DFT results

Q: What does r2SCAN+rVV10 give for non-crystalline Ge–Sb–Te (9 at.% Ge, 53 at.% Sb and 38 at.% Te) (remark: a learned potential made the glass)?
A: The mass density (ρ) is 5.944 g/cm3, the elastic modulus is 26.091 GPa, the average coordination number is 2.877, the mean nearest-neighbour bond distance is 2.861 Å and the energy of formation from the elements is 0.064 eV per atom.